Simulation summary

With DFT (LDA), we obtain for Ti4Ta2MoWAl16 (Pm) (remark: doubtful: it includes the strain energy of another functional's geometry) a ΔHf of -0.3 eV/atom.
Calculations on TiGe (Cmcm) with r2SCAN+SOC (remark: doubtful: it includes the strain energy of another functional's geometry) yield a ΔHf of -0.6 eV/atom.
Calculations on TaGeSb (P4/nmm) with PET-OMAD-S (machine-learned potential) yield a ΔHf of -0.3 eV/atom.
With r2SCAN+SOC, we obtain for Ti3Ta2C4 (C2/m) (remark: doubtful: it includes the strain energy of another functional's geometry) a ΔHf of -0.9 eV/atom.
With hybrid DFT (HSE06), we obtain for NaYTl2Cl6 (R-3) a ΔHf of -1.9 eV/atom.
With DFT (r2SCAN), we obtain for KAgF6 (R-3m) a ΔHf of -1.5 eV/atom.
Calculations on Hf3Pd4Si4 (Immm) with vdW-DF-C09 yield a ΔHf of -0.9 eV/atom.
Calculations on HfAu2Al (P6_3/mmc) with DFT (r2SCAN) yield a ΔHf of -0.5 eV/atom.
Calculations on Al5In2GaSb4As4 (P1) with DFT (PBEsol) yield a ΔHf of 0.0 eV/atom.
With WC, we obtain for Fe2PtPdNi2 (P4/mmm) (remark: doubtful: it includes the strain energy of another functional's geometry) a ΔHf of 0.0 eV/atom.
Calculations on Pb6Se5Te (P-3m1) with DFT (r2SCAN) yield a ΔHf of -0.6 eV/atom.
With DFT (r2SCAN), we obtain for MgZr3Ir2NiGa2 (Amm2) a ΔHf of -0.8 eV/atom.
With r2SCAN+D3(BJ), we obtain for TaVMo2O11 (R3m) a ΔHf of -2.4 eV/atom.
Calculations on Ta3Nb5N8 (P-6m2) with DFT (r2SCAN) yield a ΔHf of -1.3 eV/atom.
With r2SCAN+SOC, we obtain for BaZn (P6_3/mmc) (remark: doubtful: it includes the strain energy of another functional's geometry) a ΔHf of -0.2 eV/atom.
In experiments on MgS (Fm-3m), the formation enthalpy is -345.8 kJ/mol (298 K). With hybrid DFT (HSE06), we obtain for magnesium sulfide (P4_2/mnm) a ΔHf of -1.5 eV/atom.
Calculations on Rb2AgTaS4 (Fddd) with DFT (r2SCAN) yield a ΔHf of -1.3 eV/atom.
With DFT (r2SCAN), we obtain for LuWN3 (R3c) a ΔHf of -1.2 eV/atom.
With rVV10, we obtain for CaSn2O3 (Pnma) a ΔHf of -2.0 eV/atom.
With BEEF-vdW, we obtain for Pd6Au5Al (Immm) (remark: doubtful: it includes the strain energy of another functional's geometry) a ΔHf of -0.3 eV/atom.
Calculations on HoH2O2Cl (P21/m) with mBEEF yield a ΔHf of -2.2 eV/atom.
Calculations on Ba2MgBi2 (Ibam) with DFT (PBEsol) yield a ΔHf of -0.8 eV/atom.
Calculations on In4AlP3Sb2 (Imm2) with hybrid DFT (HSE06) yield a ΔHf of -0.3 eV/atom.
Calculations on Ti2WAl (P4/mmm) with hybrid DFT (HSE06) (remark: doubtful: it includes the strain energy of another functional's geometry) yield a ΔHf of -0.3 eV/atom.
With MACE-MPA-0 (machine-learned potential), we obtain for Hf4Ir4Co2Ni2Al3Ga (Fmm2) a ΔHf of -0.8 eV/atom.
With DFT (r2SCAN), we obtain for CrIr2Rh (I4/mmm) (remark: doubtful: it includes the strain energy of another functional's geometry) a ΔHf of -0.1 eV/atom.
Calculations on strontium thioaluminate (Cccm) with OFR2 yield a ΔHf of -1.6 eV/atom.
Calculations on Nb2PtGa3 (P6_3/mmc) with DFT (r2SCAN) yield a ΔHf of -0.6 eV/atom.
Calculations on Cd2Pb4Sn6Te10SeS (P1) with PET-MAD-S 1.6 (machine-learned potential) yield a ΔHf of -0.4 eV/atom.
With DFT (r2SCAN), we obtain for TiRu3Al2 (P-3m1) a ΔHf of -0.8 eV/atom.
Calculations on Al2SiS (I-42d) with r2SCAN+D4 yield a ΔHf of -0.5 eV/atom.
Calculations on CoNi5Al9 (R3) with BEEF-vdW yield a ΔHf of -0.6 eV/atom.